Within DFT (LDA), Ca2 Sr1 Te3 (P$\bar{3}$m1, #164) is found to have a single-crystal elastic constant C13 of 30.91 GPa, a single-crystal elastic constant C33 of 67.45 GPa, a single-crystal elastic constant C44 of 35.54 GPa, a ν (Hill average) of 0.248, a longitudinal sound velocity v$_l$ (polycrystalline) of 4.009 km/s and a v$_t$ (polycrystal) of 2.321 km/s. Within DFT-PBEsol, Ca1 Mg5 P4 (P$\bar{3}$m1, #164) is found to have a single-crystal elastic constant C13 of 31.88 GPa, a single-crystal elastic constant C33 of 101.7 GPa, a single-crystal elastic constant C44 of 38.97 GPa, a ν (Hill average) of 0.259, a longitudinal sound velocity v$_l$ (polycrystalline) of 6.839 km/s and a v$_t$ (polycrystal) of 3.898 km/s.